| Crystal | Symmetry | System | Functional | Remark | Result |
|---|---|---|---|---|---|
| Ru at the coincidence interface of Mo(110) with Ti-terminated TiN(111) | - | one solute atom per 0.98 nm², matched at 14:13 surface cells, rotated by 0.8°, TiN strained by 0.2% and -2.7% | RPBE | not checked against measurements; an idealized interface, with no sites tried inside the TiN | solute binding energy at the most stable site relative to a substitutional site in bulk Mo, negative if bound -0.59 eV |
| elementary step CH3CNC* + O* → CH2CNC* + OH* on Ru(10-15) | - | - | harmonic transition-state theory on RPBE//rev-vdW-DF2 | - | 200 °C forward rate constant per site at unit coverages, log10(k/s⁻¹) -4.3; 300 °C forward rate constant per site at unit coverages, log10(k/s⁻¹) -1.3; 400 °C forward rate constant per site at unit coverages, log10(k/s⁻¹) 0.8; log10(k_rev/s⁻¹) at 300 °C, per site at unit coverages 2.7 |
| LaF3(0001) | - | reaction La* + F* + HI(g) → LaI* + HF(g) at a top La atom (originally bonded to 9 F), 1.33 nm² cell | r2SCAN+rVV10 | not checked against measurements | ΔE of ligand uptake -0.15 eV |
| perovskite-type CaTiO3 with 1 Ca on the Ti sublattice and 1 vacancy on the O sublattice per 8 formula units | - | most favorable arrangement found, cell and ions relaxed, space group P1, referred to pseudo-cubic axes a ≤ b ≤ c | PBEsol on r2SCAN+rVV10 geometries | this method missed its lab check | electronic contribution to the permittivity along a 5.50; b-axis optical permittivity 5.33; high-frequency dielectric constant along c 5.42 |
| wurtzite-type GaN with boron substituted on 4.17% of the cation sites | - | (0001) film, 0% biaxial strain, one Ga46B2N48 SQS | DFT-PBEsol | not checked against measurements | piezoelectrically stiffened longitudinal sound velocity along the c axis 8.08 km/s |
| C-type Y2O3 | - | interstitial N (N_i) | DD-RSH-CAM | the guest may have taken a host atom's site | dNN(N–Y) at q = -3 2.14 Å |
| hydroxylated α-cristobalite SiO2(101) with 4.9 single silanols per nm² | - | reaction Al-O-H* + Hf(NMe2)4 → Al-O-Hf(NMe2)3* + HNMe2 (next cycle's ligand exchange; following O-H* + AlMe3 → O-AlMe2* + CH4 and then O-AlMe2* + H2O → O-AlMe(OH)* + CH4 and then O-AlMe(OH)* + H2O → O-Al(OH)2* + CH4; the grafted Al is bonded to one O and one OH of the surface), surface cell area 1.63 nm² | transition-state theory on RPBE//r2SCAN+rVV10 | r2SCAN+rVV10 missed its lab check on barriers; a barrierless path may exist; a higher saddle may lie on the way; a lower path may exist; other bonds change too; the products lie above the transition state | log10[k(100 °C)/s⁻¹], starting from the adsorbed state 7.4; log10[k(200 °C)/s⁻¹], starting from the adsorbed state 8.6; log10[k(300 °C)/s⁻¹], starting from the adsorbed state 9.4; log10[k(400 °C)/s⁻¹], starting from the adsorbed state 9.9 |
| CH3CH2CH(ads) → CH3CH2C(ads) + H(ads) on Si-terminated IrSi(011) (axes b < a < c) | - | - | r2SCAN+rVV10//rev-vdW-DF2 | not checked against measurements | ΔrE for separately adsorbed species 0.61 eV |
| free-standing rutile (P42/mnm) GeO2(101) slab with 6 cation layers | - | 2×1 slab, coverage of 5 H2O per 46 Å² on each face | r2SCAN+rVV10 | not checked against measurements | mean cation q_Bader (cation layer 1 from the surface, two-face average) 2.59 e; mean cation q_Bader (cation layer 2 from the surface, two-face average) 2.59 e; mean cation q_Bader (cation layer 3 from the surface, two-face average) 2.59 e |
| amorphous HfO2 with 6.7 OH per 100 Å² of surface | - | reaction O-H* + Hf(OtBu)4 → O-Hf(OtBu)3* + tBuOH (Hf(OtBu)4 = tetrakis(tert-butoxo)hafnium) at a full inhibitor layer of aniline (bound by aniline + OH* → C6H6N* + H2O; 4.2 per nm²), less one molecule per cell,, 1.19 nm² surface unit cell | ωB97M-V//r2SCAN+rVV10 | not checked against measurements; a surface atom is drawn up, over an unknown barrier; an unconfirmed saddle; crowded by its periodic images; one patch of a glass that a learned potential made | Ea from the adsorbed state 1.62 eV |
| Si dangling-bond defect backed by Ge, O and Si, one each, near the interface of HfO2/SiO2 on Si0.75Ge0.25(001) strained to Si | - | 0.6 Å into the Si0.75Ge0.25 from interface 1, the upper (001) face of Si0.75Ge0.25 against SiO2, total charge 0, reaction: among the atoms of Si-Cl + H2O, a step that breaks Si-Cl and O-H and forms Si-O, Hf-Cl and O-H | r2SCAN+rVV10 | one path at one site in one model; a more direct path may be much lower; not checked against measurements | forward energy barrier 1.96 eV; reverse barrier 3.96 eV |
| Si | Fd-3m | interstitial O at the 90° Shockley partial, Burgers vector 1/6⟨112⟩, line along ⟨110⟩, glide plane (111), core structure: glide set, with the double-period reconstruction, one defect per 15.4 Å of line | DFT-r2SCAN | - | nearest-neighbor distance of O at the dislocation core, charge state 0 1.64 Å; Löwdin Q(O), core site, charge state 0 -0.79 e; distance r from the core center, most stable site, charge state 0 3.0 Å; excess Voronoi volume of its most stable site in the clean dislocation core, for charge state 0 4.5 % |
| Li + V system (two neutral atoms in free space) | - | Li → V (at rest), vs. E_lab, classical scattering on the repulsive part of V(r), lowest state found | scalar-relativistic r2SCAN | not checked against measurements | nuclear stopping cross section at 114 eV 37.4 eV Å²; nuclear stopping cross section at 341 eV 53.5 eV Å²; nuclear stopping cross section at 1136 eV 70.8 eV Å²; nuclear stopping cross section at 3409 eV 76.3 eV Å² |
| monoclinic ZrO2 | - | Pb replacing Zr (Pb_Zr), charge -2, atom: Zr with 7 O at 1.96 to 2.28 Å, 4.0 Å from the defect | r2SCAN ΔSCF | such values missed their lab check, which had only other elements | change in zirconium 3d binding energy from its perfect-crystal value -0.61 eV; initial-state component of the zirconium 3d XPS chemical shift, referenced to the defect-free host -0.51 eV; core-hole screening component of the zirconium 3d XPS chemical shift vs. the defect-free crystal -0.10 eV |
| H⁻ production by DEA to gas-phase NH2Cl with NHCl as the neutral fragment | - | - | B2GP-PLYP-D3(BJ)//ωB97X-D3(BJ) | not checked against measurements | reaction threshold energy from thermochemistry at 0 K 3.29 eV |
| α-AlF3(01-12), five-coordinated site | - | top Al atom (originally bonded to 5 F) carrying 2 C2H5 (the surface has 2 F fewer), surface unit cell of 1.92 nm² | r2SCAN+rVV10 | - | Bader net atomic charge (NAC) of Al 2.46 e; total Bader charge on the ligands -1.49 e; Δz(Al), outward positive 2.12 Å; shortest Al–surface bond length 1.79 Å; number of surface bonds retained by the Al atom 2 |
| Ga2O3 in the amorphous state | - | O atom (bonded to 4 Ga; 2.38 Å from the defect) at an O vacancy holding two H (charge +2; as one H on metal and a hydroxyl; the missing O was bonded to 3 Ga; nearest metals Ga at 1.8 Å, Ga at 1.9 Å, Ga at 2.2 Å, Ga at 2.8 Å and Ga at 2.9 Å) | DFT-r2SCAN | not checked against measurements; a learned potential made the glass; without the cell's charged background, about 0.2 eV higher per unit of positive charge; with the core hole its sign may differ | O 1s BE shift (initial state only) vs. mean O BE of the defect-free film 0.24 eV; O 1s binding energy shift without final-state effects, relative to the same atom in the absence of the defect 0.39 eV |
| In2O3 in the amorphous state | - | In atom (with a share of the trapped electrons; neighbours O at 2.13, 2.19, 2.28 and 2.61 Å; nearest metal In at 3.04 Å; 1.51 Å from the defect) at an O vacancy (charge 0; the missing O was bonded to 3 In; nearest metals In at 1.5 Å, In at 1.8 Å, In at 3.0 Å, In at 3.6 Å and In at 3.7 Å) | HSE06 on r2SCAN geometries | such values missed their lab check, which had only other elements; a learned potential made the glass | ¹¹⁵In C_Q -250 MHz; electric-field-gradient (EFG) asymmetry η 0.42 |
| hydroxylated w-ZnO(0001) with 5.6 bridging OH nm⁻² | - | HfCl4 adsorbed, 1.08 nm² surface unit cell | ωB97M-V//r2SCAN+rVV10 | not checked against measurements; includes a rearrangement of the surface; the polar slab has an unscreened field | E_ads of the molecule (negative = bound) -3.83 eV |
| a-In–Ga–Zn–O with cation ratio In:Ga:Zn = 4:1:1 | - | O atom (bonded to 1 In, 1 Ga and 1 Zn at 1.83 to 2.14 Å), undefected host, quenched structure no. 4 | DFT-r2SCAN | such values missed their lab check; a learned potential made the glass | C_Q(¹⁷O) 4.90 MHz; electric-field-gradient (EFG) asymmetry η 0.54 |
| cristobalite-like GeSe2 | I-42d | interstitial Cl (Cl_i) | DFT-HSE06 | a lower state may be missing; this method missed its lab check | most positive stable charge 1 e; lowest stable charge state -1 e |
| the gas-phase reaction WOI3 → WI3 + O | - | - | ωB97M-V//PBE0-D3(BJ) in PySCF | not checked against measurements | heat of reaction, ΔH, at 298 K 653.7 kJ mol⁻¹ |
| Ca + Fe system (two neutral atoms in free space) | - | unrestricted formalism, lowest electronic state obtained | scalar-relativistic Hartree-Fock | unlike r2SCAN's | N↑ − N↓ at 1.1 Å separation 2; N↑ − N↓ at 1.2 Å separation 2; N↑ − N↓ at 1.3 Å separation 2; N↑ − N↓ at 1.5 Å separation 4; N↑ − N↓ at 1.6 Å separation 4; N↑ − N↓ at 1.8 Å separation 4 |
| gas-phase reaction W(NEtMe)6 → W(NHMe)(NEtMe)5 + C2H4 | - | - | transition-state theory on r2SCAN-D4//PBE0-D3(BJ) | not checked against measurements | base-10 logarithm of the high-pressure limiting rate constant (in s⁻¹) at 200 °C -16.7; base-10 logarithm of the high-pressure limiting rate constant (in s⁻¹) at 300 °C -11.5; base-10 logarithm of the high-pressure limiting rate constant (in s⁻¹) at 400 °C -7.8 |
| gas-phase reaction ZnCl2(SMe2) → ZnCl2 + Me2S | - | - | a collision-limit estimate on ωB97M-V//PBE0-D3(BJ) | not checked against measurements | log10 k∞ (s⁻¹), upper bound, 200 °C 8.7; log10 k∞ (s⁻¹), upper bound, 300 °C 10.1; log10 k∞ (s⁻¹), upper bound, 400 °C 11.1 |
| MoSe2/WSe2/MoSe2 sandwich structure in the AbA/BcB/CbC configuration (bottom/middle/top) | - | atomic planes listed from the bottom, A/B/C for anions, layers strained to share one in-plane unit cell | DFT (LDA) | not checked against measurements | separation of the closest atomic planes of layers 1 and 2 (numbered bottom to top) 3.069 Å; separation of the closest atomic planes of layers 2 and 3 (numbered bottom to top) 3.057 Å |
| grain boundary diffusion of Cu along the Σ5 (210)[001] symmetric tilt grain boundary in fcc Al | - | - | DFT-PBEsol | the same calculation in r2SCAN missed its lab check | migration energy of the substitutional copper–aluminum vacancy complex along [001] 0.85 eV; migration energy of the substitutional copper–aluminum vacancy complex along [1-20] 0.94 eV; barrier to copper migration by an interstitial or interstitialcy mechanism along [001] 0.77 eV; barrier to copper migration by an interstitial or interstitialcy mechanism along [1-20] 1.06 eV |
| dissociative ionization of gas-phase CuI2 by electron impact to give CuI⁺ + I + 2e⁻ | - | - | CCSD(T)//ωB97X-D3(BJ) | not checked against measurements; includes a large, rough spin-orbit shift | reaction threshold energy from thermochemistry at 0 K 10.28 eV |
| the gas-phase ion-pair formation e⁻ + NbF4(NHMe) → NbF3(NHMe)⁺ + F⁻ + e⁻ | - | - | ωB97M-V//ωB97X-D3(BJ) | not checked against measurements | reaction threshold energy from thermochemistry at 0 K 9.18 eV |
| Mg-substituted perovskite BaTiO3 (1 Mg on Ba sites per 8 formula units) | - | space group P4mm, zero stress, pseudocubic axes with a ≤ b ≤ c | DFT (LDA) | not checked against measurements; includes local shifts around the defects | average polar shift of Ti in the a direction 0.000 Å; polar displacement parallel to b averaged over titanium sites 0.000 Å; mean polar displacement Δ_Ti along c 0.185 Å |
| clean (100) facet of MgO | - | etch step Br2(g) → Br (on 1 Mg) + Br (on 1 O) (Br2 breaking its Br-Br bond), 1.41 nm² supercell | rev-vdW-DF2//r2SCAN+rVV10 | not checked against measurements | energy barrier from the adsorbed reactants to the transition state 1.13 eV; barrier height relative to the separated reactants 0.29 eV; overall activation energy (maximum energy increase from any state to any subsequent state) 1.17 eV |
| t-phase ZrO2 (P42/nmc) with 6.25% Al (cation-site basis) and 1.56% compensating O vacancies (O-site basis) | - | epitaxially strained to the (001) plane of the polar phase at -3% biaxial strain, in its own lowest-energy orientation, single Zr30Al2O63 SQS | r2SCAN+rVV10 | this method missed its lab check | ⟨ε^S⟩, static relative permittivity 35.4; through-thickness static dielectric constant κ at constant strain, for a film with its fourfold axis along the normal 18.5; smallest principal component of the clamped static dielectric tensor 18.4; intermediate principal component of the static permittivity tensor (clamped) 37.5; largest principal low-frequency dielectric constant, clamped (fixed strain) 50.2 |